DFT results

## TiNi6Ge6 in P6/mmm
r2SCAN+rVV10 results
remark: doubtful: it includes the strain energy of another functional's geometry
E_f: -0.3 eV atom⁻¹

## B₂PAs in I4̄2d
DFT (PBEsol) results
E_f: -0.2 eV atom⁻¹

## Rb₂KNF₆ in Fm3̄m
PET-MAD-S 1.6 (machine-learned potential) results
E_f: -1.7 eV atom⁻¹

## BaTl₂Se₂O₈ in R3̄m
optB88-vdW results
remark: doubtful: it includes the strain energy of another functional's geometry
E_f: -1.4 eV atom⁻¹